Calculated properties

Calculations on tetragonal RhZrHf2 [#123] with r²SCAN yield a mean Bader effective charge Q_B of Hf of 0.68 e, a mean Bader effective charge Q_B of Zr of 0.39 e and a mean Bader effective charge Q_B of Rh of -1.76 e.
With r²SCAN, we obtain for ScZr2Ru4Ga [R-3m] a second-order elastic constant C11 of 285 GPa, a second-order elastic constant C12 of 128 GPa, a second-order elastic constant C13 of 146 GPa, a second-order elastic constant C33 of 276 GPa, a second-order elastic constant C44 of 86.0 GPa and a second-order elastic constant C14 of 13.5 GPa.